r²SCAN predicts that cubic Li2AuGe (No. 216) (cell and coordinates from the r²SCAN meta-GGA) has a ballistic conductance per unit area across the (001) plane of 0.681 ×10¹⁵ S/m², a ballistic conductance per unit area across the (110) plane of 0.677 ×10¹⁵ S/m² and a ballistic conductance per unit area across the (111) plane of 0.691 ×10¹⁵ S/m².
DD-r2SCAN predicts that a defect pair of the N self-interstitial and an interstitial H atom in hexagonal gallium nitride (lowest-energy configuration for each charge state) (remark: the pair may not be bound; not checked against measurements) has a relaxation volume ΔV_rel of the +2 charge state, Fermi energy at the valence band edge of 15.6 Å^3, a defect relaxation volume in charge state +2 at EF = E_CBM of 27.7 Å^3, a formation energy shift per percent of tensile biaxial (001) strain, q = +2, at EF = EV of -403 meV/%, a strain derivative of the defect formation energy for uniaxial stress along [100] (tensile strain positive), charge state +2, EF at the VBM, minimum over defect orientations of -195 meV/% and a max. dE_f/dε over orientations (uniaxial stress ∥ [100], tensile ε > 0, q = +2, EF = E_VBM) of -77 meV/%.
one-shot HSE06 on r2SCAN+rVV10 orbitals and geometries predicts that an isolated slab with 5 metal-atom layers built from bulk ferroelectric Pca21 ZrO2 in the (111) orientation (polarization along c, H2O adsorbed on both sides, 4 per side per 46 Å² surface cell) (remark: not checked against measurements; includes the effect of the field from its faces' net charge) has a surface excess energy per unit area relative to the parent crystal and gaseous H2O at 0 K, averaged over both sides of -0.106 J/m^2 and an excess energy over the bulk monoclinic (P21/c) polymorph and free H2O molecules at 0 K of 32.2 meV per cation.
r2SCAN molecular dynamics predicts that the recoil ejection of SiCl from the surface of Si(100)-(2×1), with one Cl on each dimer atom (kick along the outward normal to the group SiCl as a whole, which has 3 Si-Si bonds to the surface and whose Si lies 1.94 Å below the highest atom, 1.18 nm² cell at 0 K, one trajectory after a recoil of 9.525 eV) has a maximum displacement magnitude among slab atoms when the SiCl has just cleared the surface of 1.08 Å.
harmonic transition-state theory on rev-vdW-DF2 predicts that NH2NH* dissociation to NH2N* + H* at the (111) surface of molybdenum (remark: this method missed its lab check on barriers) has a log10 of the forward rate coefficient in s⁻¹ at 200 °C of 3.7, a log10 of the forward rate coefficient in s⁻¹ at 300 °C of 5.4, a log10 of the forward rate coefficient in s⁻¹ at 400 °C of 6.5 and a log10(k_rev/s⁻¹) at 300 °C, per site at unit coverages of 1.2.
PBEsol predicts that cleavage on the (10-10) plane of Co (P63/mmc) (cut between atomic planes 1.42 Å apart) has an energy per unit area to pull the two half-crystals rigidly apart by 0.15 Å of 0.180 J/m^2, an energy per unit area to pull the two half-crystals rigidly apart by 0.3 Å of 0.604 J/m^2, an energy per unit area to pull the two half-crystals rigidly apart by 0.45 Å of 1.141 J/m^2, an energy per unit area to pull the two half-crystals rigidly apart by 0.52 Å of 1.406 J/m^2, an energy per unit area to pull the two half-crystals rigidly apart by 0.6 Å of 1.708 J/m^2 and an energy per unit area to pull the two half-crystals rigidly apart by 0.8 Å of 2.424 J/m^2.
transition-state theory on r2SCAN+rVV10 (no better than guessing on published processes) predicts that the initial uptake of MoCl5 after the inhibitor 2,2,6,6-tetramethyl-3,5-heptanedione (enol) (100 Pa; a full layer wherever it stays) on bare Mo(110) surface relative to amorphous SiO2 with 4.1 OH nm⁻² (under 10 Pa of precursor) (remark: this method missed its lab check on sticking probabilities; first steps on ideal surfaces, not a film's selectivity; one patch of a glass that a learned potential made; the slab has a lower form; this approach missed its lab check on selectivity; uptake on Mo(110) may be too high; uptake on SiO2 may be too low) has a log10(R_Mo(110)/R_SiO2) for uptake at 250 °C of 9.4, a log10(R_Mo(110)/R_SiO2) for uptake at 400 °C of 8.6 and a log10(R_Mo(110)/R_SiO2) for uptake at 550 °C of 8.0.
HSE06 on r2SCAN geometries gives a Ga atom (neighbours O at 1.81, 1.86 and 1.87 Å; nearest metal Ga at 2.88 Å; 1.53 Å from the defect) with the most spin in its sphere at an O vacancy (charge +1; the missing O was bonded to 2 Ga and 1 Zn; nearest metals Ga at 1.5 Å, Ga at 1.8 Å, Zn at 2.0 Å, In at 3.2 Å and Zn at 3.2 Å) in amorphous InGaZnO_x (In/Ga/Zn molar ratio 1/1/2) (remark: not checked against measurements; a learned potential made the glass; the structure isn't a minimum in HSE06; this method's Ga and In couplings were 30 to 70% too small in two measured radicals; the isotropic part lacks core polarization; this form is never the stable one in HSE06) an isotropic ⁶⁹Ga hyperfine interaction A_iso of 1188 MHz, a smallest-magnitude principal value of the ⁶⁹Ga hyperfine tensor of 1115 MHz, a principal value of A(⁶⁹Ga) with the second-largest magnitude of 1116 MHz and a largest-magnitude principal value of the ⁶⁹Ga hyperfine tensor of 1331 MHz.
optB88-vdW//PBE0-D3(BJ) predicts that the gas-phase reaction Mo2O4F4 → 2 MoO2F2 (remark: not checked against measurements) has a ΔH_diss at 298 K of 40.6 kJ/mol.
harmonic transition-state theory on RPBE//rev-vdW-DF2 gives the reaction Ti(CH3CH(CH3)O)* → Ti* + CH3CH(CH3)O* on Si-terminated C49-TiSi2(021) (axes a < c < b) (remark: the saddle has no imaginary mode on a rigid slab) a log10 of the forward rate coefficient in s⁻¹ at 200 °C of -9.5, a log10 of the forward rate coefficient in s⁻¹ at 300 °C of -5.8, a log10 of the forward rate coefficient in s⁻¹ at 400 °C of -3.1 and a log10(k_rev/s⁻¹) at 300 °C, per site at unit coverages of 2.6.
ωB97X-D3(BJ) gives gaseous Rh(C5Me5)(C2H4)⁻ (doublet, anion of: (ethylene)(pentamethylcyclopentadienyl)rhodium) a charge on the Rh atom from Hirshfeld population analysis (HPA) of 0.19 e, a Hirshfeld charge on the pentamethylcyclopentadienyl ligand of -0.66 e, a stockholder (Hirshfeld) charge on the coordinated ethene of -0.53 e, a Hirshfeld atomic spin population of rhodium of 0.78, a Hirshfeld spin population on the pentamethylcyclopentadienyl ligand of 0.18 and a Hirshfeld spin population on the ethylene ligand of 0.03.
PBEsol + Landauer transport gives the CsCl-type IrAl(110)/7.9 Cl atoms per nm²/CsCl-type IrAl(110) junction (layers listed bottom to top, close-packed directions aligned) (remark: the same calculation in r2SCAN missed its lab check on sharp joins of pure metals; an idealized interface) a resistance–area product (RA) of 10.1 fΩ m², a ⟨R⟩, average electron reflection probability of 76.5 % and a specific Landauer conductance (per unit area) of 0.07565 ×10¹⁵ S/m².